1. CoRuMoTi$_3$ (P4mm), Nb at the Mo position (NbMo), 1 of 4 replaced: PBEsol N(E) within ~0.4 eV of E$_F$ 0.812 states/eV per atom
2. Hf$_2$TiC$_2$N (P3m1), P at the C position (PC) (next to 3 Hf and 3 Ti), 1 of 8 replaced: PET-OMat-S (machine-learned potential) ΔE$_{sub}$ 0.86 eV
3. LiBa2AlS4 (P21/m), (001) surface, 15.6 Å film: r2SCAN E$_{vac}$ − E$_{CBM}$ 1.44 eV
4. ZnSiO$_3$ (Ibam), Be at the Si position (BeSi), 1 of 8 replaced: DD-RSH-CAM theoretical highest occupied to lowest unoccupied eigenvalue gap 3.083 eV, total spin moment m$_s$ of the cell 2 μB, highest spin moment of any atom 0.695 μB
5. Ga$_2$In$_3$Sc$_3$N$_8$ (Cm), neutral Ga monovacancy (VGa) (5-fold site), supercell size: 48 atoms: r2SCAN (remark: doubtful: the moment doesn't fit the electron count, so bands are partly filled on this k-mesh) total spin moment m$_s$ of the cell 2.556 μB, highest spin moment of any atom 0.290 μB
6. NiPt$_6$W (P4/mmm), neutral Ni monovacancy (VNi), supercell size: 32 atoms: r2SCAN N(E) within ~0.4 eV of E$_F$ 0.748 states/eV per atom, spin polarization near E$_F$ -19.91 %, highest spin moment of any atom 1.132 μB
7. V$_2$ZrTe$_6$, P at the Te position (P$_{Te}$) (next to 2 V and 1 Zr) in a sheet, 1 of 18 replaced: r2SCAN lattice constant a 3.772 angstrom, b 19.46 angstrom, thickness t measured between outermost atomic centres 3.644 angstrom, ⟨d$_{NN}$⟩ (dopant site, 3-fold coordination) 2.396 angstrom, relative variation of the area per atom -1.213 %
8. Ag$_2$Sc$_2$C (R$\bar{3}$m), (10$\bar{1}$1) face, film 11.2 angstroms in thickness: HSE06 (remark: doubtful: the cells may differ in a second way, such as a distortion that only some of them made, so their differences needn't come from the stated change) vacuum work function 2.98 eV
9. MgScPt (P-62m), (10-10) surface, 6.1 Å film: HSE03 theoretical bandgap energy 0.00 eV
10. Sr2Pt3Sn (R-3m), K substituting for Sr, 1 in 8: r2SCAN+rVV10 (remark: doubtful: it includes the strain energy of another functional's geometry) ΔE$_{sub}$ 1.34 eV
11. Bi$_3$Mg$_4$Rb (P4/mmm), neutral Mg self-interstitial (Mg$_{i}$), 32-atom simulation cell, with respect to the elemental phases: optB86b-vdW (remark: doubtful: it includes the strain energy of another functional's geometry) E$_{form}$ 0.88 eV
12. Hf5BN4 (I4/m), C substituting for N, 1 in 12: r2SCAN (remark: doubtful) ΔE$_{sub}$ 1.31 eV
13. Nb2Ir2GaSb (I-42d): r2SCAN+rVV10 ΔH$_f$ -0.66 eV/atom
14. Ru$_2$LaSi$_2$N (I4/mmm), (100) face, film 10.2 angstroms in thickness: LDA vacuum work function 4.49 eV
15. Zn$_5$CdS$_5$Se (R3), neutral Cu interstitial (Cu$_{i}$), 24-atom simulation cell, with respect to the elemental phases: HSE06 (remark: doubtful: it includes the strain energy of another functional's geometry) E$_{form}$ 2.90 eV
16. SnO$_2$ (Fd$\bar{3}$m): PBEsol longitudinal sound speed in the polycrystalline material 5.374 km/s, isotropic aggregate V$_S$ 3.122 km/s, Debye temperature from elastic constants 418.8 K; vs measured: SnO2 (P42/mnm): Debye temperature = 570 K; SnO2 (rutile, P42/mnm): longitudinal speed of sound = 7.14 km/s (polycrystal), transverse speed of sound = 3.84 km/s